* LuTaO4 (space group I41/a), Ti on Ta's site: r2SCAN with HSE06 band edges (remark: further charges may be stable) (1+/1-) defect level above the top of the valence band 0.99 eV, (1+/1-) defect level below the bottom of the conduction band 5.02 eV, (1-/2-) defect level above the top of the valence band 5.08 eV, (1-/2-) defect level below the bottom of the conduction band 0.93 eV
* tetragonal ZrO₂ (space group P4₂/nmc, #137), N-for-O substitution (N_O): HSE (remark: further charges may be stable) (3+/1+) defect level above the top of the valence band 2.07 eV, (3+/1+) defect level below the bottom of the conduction band 3.65 eV, (1+/1-) defect level above the top of the valence band 2.43 eV, (1+/1-) defect level below the bottom of the conduction band 3.28 eV
* trigonal ordered Mg₀.₅Cd₀.₅Te (space group P3m1, #156), interstitial H (Hᵢ): HSE (1+/1-) defect level above the top of the valence band 1.23 eV, (1+/1-) defect level below the bottom of the conduction band 1.00 eV
* cubic MgO (space group Fm3̄m, #225), magnesium divacancy (V_Mg–V_Mg): HSE (2-/3-) defect level above the top of the valence band 2.03 eV, (2-/3-) defect level below the bottom of the conduction band 4.51 eV
* triclinic C₁₈H₁₂Lu₂O₁₄ (space group P1̄, #2), C monovacancy (V_C), lattice site 2i, frac. coords [0.13, 0.45, 0.08]: HSE (remark: further charges may be stable) (1+/0) defect level above the top of the valence band 0.24 eV, (1+/0) defect level below the bottom of the conduction band 4.09 eV
* tetragonal AgCuAl₂Se₄ (space group I4̄2m, #121), Gd-for-Ag substitution (Gd_Ag): HSE (remark: 4f levels left out) (2+/0) defect level above the top of the valence band 1.32 eV, (2+/0) defect level below the bottom of the conduction band 0.42 eV
* orthorhombic TlVO(SO₄)₂ (space group P2₁2₁2₁, #19), F-for-O substitution (F_O), position 4a, x/a = 0.21, y/b = 0.23, z/c = 0.62: r2SCAN with HSE06 band edges (remark: further charges may be stable) (1+/0) defect level above the top of the valence band 1.65 eV, (1+/0) defect level below the bottom of the conduction band 1.07 eV
* luzonite-type InGa3P4 (space group P-43m), Mg on In's site: DD-RSH-CAM (0/1-) defect level above the top of the valence band 0.06 eV, (0/1-) defect level below the bottom of the conduction band 2.09 eV
* cubic BAs (space group F4̄3m, #216), vacancy–Si complex (V_B–Si_As): HSE (remark: at or just beyond a band edge in HSE06) (1+/0) defect level above the top of the valence band -0.03 eV, (1+/0) defect level below the bottom of the conduction band 1.86 eV
* tetragonal Sr₄As₂O (space group I4/mmm, #139), F-for-O substitution (F_O): DD-RSH-CAM (1+/0) defect level above the top of the valence band 2.07 eV, (1+/0) defect level below the bottom of the conduction band 0.00 eV
* cubic ordered GaSb₀.₁₂₅As₀.₈₇₅ (space group F4̄3m, #216), C-for-As substitution (C_As), Wyckoff site 24g, x = 0.0, y = 0.25, z = 0.25: r2SCAN with HSE06 band edges (0/1-) defect level above the top of the valence band 0.03 eV, (0/1-) defect level below the bottom of the conduction band 0.88 eV
* tetragonal ordered Mg₀.₅Zn₀.₅Te (space group P4̄m2, #115), Zn on the Te site (Zn_Te): DD-RSH-CAM (1-/2-) defect level above the top of the valence band 2.69 eV, (1-/2-) defect level below the bottom of the conduction band 0.43 eV
* monoclinic Ca₃Ge₂As₄ (space group P2₁/c, #14), O-for-As substitution (O_As), Wyckoff position 4e at (0.0, 0.56, 0.75): HSE (1+/1-) defect level above the top of the valence band 0.66 eV, (1+/1-) defect level below the bottom of the conduction band 0.56 eV
* Lu2SiO5 (space group P21/c), interstitial H: DD-RSH-CAM (1+/1-) defect level above the top of the valence band 5.45 eV, (1+/1-) defect level below the bottom of the conduction band 2.55 eV
* strontianite (SrCO₃) (space group Pnma, #62), La-for-Sr substitution (La_Sr): r2SCAN with HSE06 band edges (1+/1-) defect level above the top of the valence band 4.58 eV, (1+/1-) defect level below the bottom of the conduction band 1.86 eV
* tetragonal AgCuHgSiSe₄ (space group I4̄, #82), N-for-Se substitution (N_Se): r2SCAN with HSE06 band edges (0/1-) defect level above the top of the valence band 0.05 eV, (0/1-) defect level below the bottom of the conduction band 0.80 eV
* orthorhombic MgSn₂O₃ (space group Pnma, #62), Sn on the Mg site (Sn_Mg): DD-RSH-CAM (2+/0) defect level above the top of the valence band 0.85 eV, (2+/0) defect level below the bottom of the conduction band 1.04 eV
* cristobalite-type BAsO₄, Si-for-B substitution (Si_B): r2SCAN with HSE06 band edges (remark: further charges may be stable) (1+/1-) defect level above the top of the valence band 4.80 eV, (1+/1-) defect level below the bottom of the conduction band 2.06 eV
* cubic Lu₃Ga₅O₁₂ (space group Ia3̄d, #230), Lu monovacancy (V_Lu): HSE (2-/3-) defect level above the top of the valence band 1.73 eV, (2-/3-) defect level below the bottom of the conduction band 3.48 eV
* chalcopyrite BeSnAs₂ (space group I4̄2d, #122), As monovacancy (V_As): r2SCAN with HSE06 band edges (1+/0) defect level above the top of the valence band 0.29 eV, (1+/0) defect level below the bottom of the conduction band 1.04 eV, (0/1-) defect level above the top of the valence band 0.72 eV, (0/1-) defect level below the bottom of the conduction band 0.62 eV
* bixbyite In₂O₃ (space group Ia3̄, #206), vacancy–Mg complex (V_In–Mg_In): PBE0 (remark: Mg_In–v_In(+2) can rearrange into a lower defect; the host may rearrange around Mg_In–v_In(+2); the host may rearrange around Mg_In–v_In(+1)) (2+/1+) defect level above the top of the valence band 0.83 eV
* half-Heusler ScNiBi (space group F4̄3m, #216), Sn-for-Bi substitution (Sn_Bi): r2SCAN with HSE06 band edges (remark: Its formation energy is below zero at every Fermi level, so either the crystal takes up this defect in bulk, or a competing phase that would limit it isn't listed) (0/1-) defect level above the top of the valence band 0.01 eV, (0/1-) defect level below the bottom of the conduction band 0.25 eV
* anatase (TiO₂), Nb–Mg complex (Nb_Ti–Mg_Ti): r²SCAN (remark: the host may rearrange around Mg_Ti–Nb_Ti(+2); the host may rearrange around Mg_Ti–Nb_Ti(+1)) (2+/1+) defect level above the top of the valence band -0.07 eV
* Na3As-type Li₃P, Mg-for-Li substitution (Mg_Li), Wyckoff 4f, x = 1/3, y = 2/3, z = 0.58: HSE (1+/0) defect level above the top of the valence band 1.27 eV, (1+/0) defect level below the bottom of the conduction band 0.04 eV
* o-MgB₁₂C₂, C monovacancy (V_C): r2SCAN with HSE06 band edges (remark: further charges may be stable) (1+/0) defect level above the top of the valence band 0.89 eV, (1+/0) defect level below the bottom of the conduction band 2.05 eV, (0/1-) defect level above the top of the valence band 1.65 eV, (0/1-) defect level below the bottom of the conduction band 1.29 eV, (1-/2-) defect level above the top of the valence band 2.35 eV, (1-/2-) defect level below the bottom of the conduction band 0.59 eV
* PbFCl-type NdSF, Nd monovacancy (V_Nd): HSE (remark: further charges may be stable; 4f levels left out) (3+/1+) defect level above the top of the valence band 0.32 eV, (3+/1+) defect level below the bottom of the conduction band 1.84 eV, (1+/1-) defect level above the top of the valence band 1.10 eV, (1+/1-) defect level below the bottom of the conduction band 1.06 eV, (1-/3-) defect level above the top of the valence band 1.36 eV, (1-/3-) defect level below the bottom of the conduction band 0.79 eV
* Rb2Te3 (space group Pnma), As on Te's site, site 4c at 0.38 0.25 0.17: HSE (0/1-) defect level above the top of the valence band 1.03 eV, (0/1-) defect level below the bottom of the conduction band 0.36 eV
* monoclinic AgInTeS (space group Cc, #9), Sn-for-In substitution (Sn_In): HSE (1+/0) defect level above the top of the valence band 1.13 eV, (1+/0) defect level below the bottom of the conduction band 0.02 eV
* monoclinic InGaZnO₄ (space group P2/m, #10), N-for-O substitution (N_O), ordered alloy: r²SCAN (remark: N_O(+4) may not be converged) (4+/0) defect level above the top of the valence band -0.01 eV
* orthorhombic Ba₄B₂ON₄ (space group Cmce, #64), Ba monovacancy (V_Ba), crystallographic site 8f, atomic coordinates (0, 0.19, 0.31): r2SCAN with HSE06 band edges (4+/3+) defect level above the top of the valence band 0.37 eV, (4+/3+) defect level below the bottom of the conduction band 3.64 eV
* CaYCuTeSe2 (space group Cmcm), F on Se's site: DD-RSH-CAM (1+/0) defect level above the top of the valence band 1.70 eV, (1+/0) defect level below the bottom of the conduction band 0.04 eV
* orthorhombic Zn₂GaO₂N (space group Cmc2₁, #36), O monovacancy (V_O): DD-RSH-CAM (remark: further charges may be stable) (2+/0) defect level above the top of the valence band 2.16 eV, (2+/0) defect level below the bottom of the conduction band 1.37 eV